First-principles data

With r²SCAN, we obtain for Ta on a Si site at the Σ5 (310)[001] symmetric tilt grain boundary of CaF2-type NiSi2 (on the Si site under the strongest compression, 1 solute/0.92 nm²) (remark: not checked against measurements) a segregation energy from its most stable form, off the lattice sites beside an empty Si site, in bulk NiSi2 (negative if bound) of 0.60 eV.
With r²SCAN on HSE06 geometries, we obtain for Ca on Al's site next to Zr on Al's site in alpha-Al2O3 (R-3c) (charge +2, spin 1, about C1 symmetry, nucleus: O with 4 Al at 1.87 to 2.19 Å and 1 O at 2.14 Å, with the most spin, mean of 2 alike) (remark: in a test radical the isotropic part was over 25% off the all-electron value) an isotropic hyperfine interaction with the oxygen-17 nucleus of -38.5 MHz and an anisotropic ¹⁷O hyperfine coupling constant b (A∥ = a + 2b) of -37.0 MHz.
With r²SCAN on r²SCAN+rVV10 geometries, we obtain for intact adsorbed MoO2Cl2 on AlN(10-10) surface with every topmost Al capped by one NH2 and every topmost N by one H (adsorbate coverage of 1.08 per nm²) a vacuum level (VL) shift due to the adsorbate, referenced to the adsorbate-free surface of 1.98 eV.
Calculations on the reaction O-SiHCl2* + H2O → O-SiCl2(OH)* + H2 (co-reactant's ligand exchange; following O-H* + SiHCl3 → O-SiHCl2* + HCl; the grafted Si is bonded to one O of the surface) on (101) surface of α-cristobalite SiO2 with 4.9 Q³ silanols per nm² (cell area 1.63 nm²) with transition-state theory on r²SCAN+rVV10 (remark: this method missed its lab check on barriers) yield a log10 of the barrier-crossing rate in s⁻¹ per vacant site from the gas phase at 100 °C and 1 Torr of -5.5, a log10 of the barrier-crossing rate in s⁻¹ per vacant site from the gas phase at 200 °C and 1 Torr of -4.3, a log10 of the barrier-crossing rate in s⁻¹ per vacant site from the gas phase at 300 °C and 1 Torr of -3.5, a log10 of the barrier-crossing rate in s⁻¹ per vacant site from the gas phase at 400 °C and 1 Torr of -2.9, a log10 of the rate constant (s⁻¹) for reaction from the adsorbed state at 100 °C of -3.7 and a log10 of the rate constant (s⁻¹) for reaction from the adsorbed state at 200 °C of -0.6.
Calculations on substitutional Al at a Si site of the coincidence interface joining Si-terminated NiSi2(111) to O-terminated alpha-quartz SiO2(0001) (interfacial solute density of one atom per 0.88 nm², 7:4 surface cells in coincidence at 19.1°, SiO2 side strained by 2.4% and 2.4%) with r²SCAN (remark: not checked against measurements; an idealized interface, with no sites tried inside the SiO2; the partner has distorted; the conductor would break within itself first; the bare oxygen-rich face may have a lower form) yield a surface segregation energy of a substitutional solute from bulk NiSi2 onto the NiSi2 fracture surface (< 0 when bound) of 0.44 eV.
With r²SCAN+rVV10//rev-vdW-DF2, we obtain for HCl adsorbed on Al-terminated θ-CuAl2(001) precovered with 19.2 H per nm² (1.46 nm² cell) (remark: the same calculation in rev-vdW-DF2 missed its lab check on clean surfaces) a surface binding energy of the adsorbate, Eb (negative if bound) of -0.15 eV.
Calculations on a Si dopant on a Zr site complexed with a vacant O site (Si_{Zr}–Va_{O}) in monoclinic O2Zr (No. 14) (charge -1, spin 1/2, on the O site with 3 Zr at a mean 2.09 Å, about C1 symmetry, nucleus: O with 3 Zr at 2.06 to 2.12 Å, 2.89 Å from the atom with the most spin) with HSE yield a ¹⁷O A-tensor eigenvalue of smallest magnitude of -28.4 MHz, a ¹⁷O HFC principal value Aii (second largest in magnitude) of -28.5 MHz, a largest-magnitude principal value of the ¹⁷O hyperfine tensor of -38.1 MHz and a core correction A1c to the ¹⁷O Fermi-contact hyperfine coupling of 2.02 MHz.
With r²SCAN+rVV10, we obtain for a single N adatom on Nb(110) (remark: this method missed its lab check on barriers) a lowest-barrier direction's hop activation energy of 1.281 eV.
Calculations on a vacancy of Cu in Cu2O (Pn-3m) (net spin 1 μB at charge 0 and 0 μB at charge -1, in a metastable form at charge 0) with HISS (remark: from an extrapolated curve; such barriers missed their lab check, and real ones can be far lower) yield a classical hole-capture energy barrier from the crossing of the configuration-coordinate curves, initial charge -1 of 0.51 eV.
With rev-vdW-DF2, we obtain for an ordered monolayer of the thiol C4H10S (R-SH → RS* + H*, R = butyl, H* on a surface anion) on bare tetragonal SrTiO3(001), TiO2-ended (coverage 3.3 molecules nm⁻², 1 per surface cell) (remark: this kind of calculation missed its lab check) a monolayer thickness (top atom of the uncoated surface to top atom of the molecules, excluding H) of 5.5 Å.
Calculations on a missing Si atom near the interface of SiO2 with Si(001) (model 3) (2.0 Å on the Si side of interface 2, site bonded to 4 Si atoms) with r²SCAN (remark: one site in one model; a nearby site is lower; a lower state of another sort isn't counted; the defect moves or rebonds away from this site; includes a wider rearrangement of the stack; not converged with the cell's size; the same calculation in HSE06 missed its lab check) yield an effective Hubbard correlation energy U of the defect at charge +1 of -0.80 eV.
Calculations on Cu at a substitutional site (Cu_{Ge}) in diamond-cubic Ge (No. 227) (at the measured lattice, charge -1, spin 1, about C3v symmetry, nucleus: Ge with 4 Ge at 2.45 Å, 6.2 Å from the atom with the most spin, mean of 3 alike) with DD-PBE0 on HSE06 geometries (remark: the ground state is unsure; probably depends on the cell's size; sensitive to the k-mesh; the isotropic part lacks core polarization) yield an isotropic hyperfine coupling A_iso of the ⁷³Ge nucleus of -1.52 MHz and an anisotropic ⁷³Ge hyperfine coupling constant b (A∥ = a + 2b) of -0.57 MHz.
With r²SCAN+rVV10, we obtain for wurtzite AlN with 16.7% Zn and 16.7% Hf on the cation sublattice (biaxially strained (+3%) (0001) film, single Al32Zn8Hf8N48 SQS, coherent polarization reversal through the layered hexagonal phase) a cell volume per cation at the saddle point of 21.09 Å^3, a c/a at the transition state of 1.343 and a computed band gap (at the transition state) of 1.10 eV.
Calculations on a C dopant on an O site complexed with a Sn dopant on a Ga site (C_{O}–Sn_{Ga}) in monoclinic Ga2O3 (charge 0, spin 1/2, on the Ga site with 6 O at a mean 2.00 Å and the O site with 3 Ga at a mean 1.87 Å, about Cs symmetry, nucleus: C with 2 Ga at 1.87 Å and 1 Sn at 2.01 Å, part of the defect and with the most spin) with r²SCAN on HSE06 geometries (remark: this charge is never the stable one) yield a net unpaired spin inside the atomic Voronoi polyhedron of 0.821 electrons.
With HISS, we obtain for F_O in low-density a-InGaZnO4 (5.53 g/cm³) (oxygen site, original nearest neighbors: Ga 1.85 Å, Zn 1.87 Å, Zn 1.97 Å) (remark: a learned potential made the glass; not checked against measurements; one site in one model; may include the glass's own relaxation) a V_O filling energy per ½F2 (charge +2 vacant, +1 occupied, εF at the CBM, negative if energy is released) of -5.16 eV.
With RPBE//rev-vdW-DF2, we obtain for the reaction SiH2I2* → SiH2I* + I* on Si-terminated PtSi(011) (axes b < a < c) precovered with 3.8 CH3 per nm² (supercell area of 1.58 nm²) (remark: not checked against measurements) an energy of reaction with all species adsorbed separately of -1.53 eV.
With r²SCAN-D4/SMD//B3LYP-D4, we obtain for OH⁻-driven cleavage of the Si-O linkage of SiH3-OH in water (3 extra explicit H2O, [etchant] = 1 M, associative pathway) (remark: this method missed its lab check) an activation free energy at 25 °C (largest rise from the reactants or any earlier minimum) of 53.0 kJ/mol and a log10 of the reaction rate per bond in 1/s from the Eyring equation at 25 °C with 1 M etchant of 3.5.
With HSE06 on r²SCAN geometries, we obtain for a Ga atom (bonded to 4 O; to 5 O without the defect; 2.53 Å from the defect) at an O vacancy with one H 2.1 Å away (charge -1; as H on metal; the missing O was bonded to 1 In and 2 Ga; the metals nearest to the vacant site are Ga at 1.4 Å, In at 1.7 Å, Ga at 2.5 Å, Ga at 3.4 Å and Ga at 3.4 Å) in a-In-Ga-O (cation ratio In:Ga = 1:1) (remark: such values missed their lab check; a learned potential made the glass; the structure isn't a minimum in HSE06; metals trap two of the electrons, and in HSE06 such forms are almost never as stable as charge +1) a nuclear quadrupole coupling constant C_Q of ⁷¹Ga of 29.5 MHz.
Calculations on a Hf dopant on a La site complexed with a Sr dopant on a La site (Hf_{La}–Sr_{La}) in A-type La2O3 (charge 0, on the O site with 4 La at 2.37 to 2.45 Å, atom: O with 1 Hf at 2.14 Å, 3 La at 2.58 to 2.81 Å and 1 Sr at 2.91 Å, 2.1 Å from the defect) with r²SCAN ΔSCF (remark: such values missed their lab check) yield a ΔEB(O 1s) relative to the same site in the perfect lattice of 0.42 eV, an O 1s binding energy minus its site-averaged value in the defect-free lattice of 0.16 eV, an initial-state term of ΔEB(O 1s) (defective minus perfect crystal, same site) of 0.22 eV and a final-state relaxation contribution to the O 1s BE shift from the perfect-lattice value at the same site of 0.20 eV.
Calculations on a Si dopant on a Hf site complexed with a W dopant on a Hf site (Si_{Hf}–W_{Hf}) in ordered Hf0.5Zr0.5O2 (No. 7) (polar orthorhombic phase, Hf and Zr in alternate (001) planes, charge +2, atom: Si with 4 O at 1.65 to 1.69 Å, part of the defect) with HSE06 ΔSCF on r²SCAN geometries (remark: such values missed their lab check; the frozen core may make Si's shifts 10 to 20% too large) yield a Si 2p core-level binding energy shift relative to substitutional Si on the Hf site in charge state 0 of 0.03 eV.
Calculations on SiH3SiH2SiH2 adsorbed on F-precovered (15.7 nm⁻²) Si-terminated TaSi2(10-12) (supercell area of 1.53 nm²) with rev-vdW-DF2 (remark: the surface itself rearranges; the layer rearranges into a lower form than its reference; the layer has a lower arrangement that the search missed; the search may have missed a lower arrangement of the layer; may include a further rebuilding of the surface) yield a Bader charge on the adsorbate (net) of 0.30 e, an adsorbate-induced work function change of -0.44 eV and a maximum harmonic vibrational wavenumber of the adsorbate of 2187 cm⁻¹.
With binary-encounter-Bethe (BEB) theory on G0W0 levels//ωB97X-D3(BJ), we obtain for gaseous PtBr(CO)2 (name: bromodicarbonylplatinum) (remark: not checked against measurements) an electron-impact ionization rate constant (Maxwellian EEDF, Te = 2 eV) of 6.1e-16 m³/s, an electron-impact ionization rate constant (Maxwellian EEDF, Te = 3 eV) of 4.4e-15 m³/s, an electron-impact ionization rate constant (Maxwellian EEDF, Te = 5 eV) of 2.5e-14 m³/s and an electron-impact ionization rate constant (Maxwellian EEDF, Te = 10 eV) of 1.2e-13 m³/s.
Calculations on an O vacancy near the interface of nitrided SiO2 on Si0.75Ge0.25(110) strained to Si (d = 3.4 Å from interface 1 into a-SiO2, local coordination 2 × Si) with HSE (remark: one site in one model; one charge is only metastable; this method missed its lab check) yield a Fermi level above the amorphous SiO2 VBM at which charge states +2 and 0 have equal formation energy of 2.84 eV, a thermodynamic transition level (+2/0), energy below the conduction band minimum of amorphous SiO2 of 4.63 eV, a trap energy ET − EV for the +1/0 transition, with respect to the Si0.75Ge0.25 valence band of -1.74 eV, a trap level (+1/0) below EC of Si0.75Ge0.25 of 2.64 eV, a Fermi level above the amorphous SiO2 VBM at which charge states +1 and 0 have equal formation energy of 2.07 eV and a thermodynamic transition level (+1/0), energy below the conduction band minimum of amorphous SiO2 of 5.40 eV.
With rev-vdW-DF2, we obtain for SiH2I2 adsorbate on RuSi(110) in the CsCl structure, terminated by both Ru and Si, carrying 12.3 preadsorbed F per nm² (supercell area of 0.97 nm²) (remark: the surface itself rearranges; the layer rearranges into a lower form than its reference; an adsorbed state may be short-lived; it may split as it lands; the layer has a lower arrangement that the search missed; may include a further rebuilding of the surface) a Bader charge on the adsorbate (net) of 0.23 e, an adsorbate-induced work function change of -0.59 eV and a maximum harmonic vibrational wavenumber of the adsorbate of 2222 cm⁻¹.